{"compound": "Tl2HgSiSe4", "space_group": "I-42m", "method": "r2SCAN+rVV10", "bulk modulus B0 [GPa]": 33}
{"compound": "tetragonal HfTiN₂", "space_group": "P4/mmm", "method": "r²SCAN", "computed band-gap energy [eV]": 0.00}
{"compound": "tetragonal Ta₉Fe₂₁Al₁₀", "space_group": "P4/mmm", "method": "r²SCAN", "computed band-gap energy [eV]": 0.00}
{"compound": "CsRbHfWB2O9", "space_group": "C2", "method": "r²SCAN", "bulk modulus B0 [GPa]": 29}
{"compound": "orthorhombic Na₂SnBrCl₃", "space_group": "Imm2", "method": "r²SCAN", "heat of formation [eV atom⁻¹]": -1.58}
{"compound": "hexagonal CsAgTe", "space_group": "P6₃/mmc", "method": "r2SCAN+rVV10", "theoretical density [g/cm3]": 5.55, "E_hull (compound itself excluded from the hull) [meV per atom]": -31, "cohesive energy Ec [eV atom⁻¹]": 2.91}
{"compound": "ZnO", "space_group": "P63mc", "method": "r²SCAN", "theoretical density [g/cm3]": 5.73, "E_hull (compound itself excluded from the hull) [meV per atom]": -966, "cohesive energy Ec [eV atom⁻¹]": 3.79, "lab value": "ZnO (wurtzite, P63mc): cohesive energy = 3.76 eV per atom; ZnO (zincite, P63mc): density = 5.68 g/cm³ (specific gravity)"}
{"compound": "CaRh2As2", "space_group": "I4/mmm", "method": "revTPSS", "computed band-gap energy [eV]": 0.00}
{"compound": "triclinic CuCd₃AlTe₅", "space_group": "P1", "method": "r2SCAN+rVV10", "V/N [Å³ per atom]": 31.3}
{"compound": "tetragonal Rb₅O", "space_group": "P4/mbm", "method": "optB86b-vdW", "magnetization M [μB/atom]": 0.00}
{"compound": "orthorhombic Ba₃GaN₃", "space_group": "Pnma", "system": "temperature: 900, bands: hse06, carriers: electrons, doping: 19", "method": "AMSET without the carriers' screening of phonons (r2SCAN's bands fitted to HSE06's, with spin-orbit coupling)", "n-type carrier mobility at 900 K computed with AMSET [cm2/V·s]": 13, "AMSET-calculated n-type mobility at 900 K along the axis with the second-highest mobility [cm2/V·s]": 14, "fraction of electron scattering due to polar phonons in the pure crystal at 900 K [%]": 96, "inverse electron lifetime due to polar phonons in the impurity-free crystal at 900 K [per ps]": 336.9, "AMSET carrier mobility at an n-type doping level of 10¹⁹ cm⁻³ and T = 900 K [cm2/V·s]": 12, "electrical conductivity σ calculated with AMSET for 10¹⁹ cm⁻³ electron doping at 900 K [S/cm]": 19}
{"compound": "YZrN2", "space_group": "R-3m", "method": "r²SCAN", "heat of formation [eV atom⁻¹]": -1.97}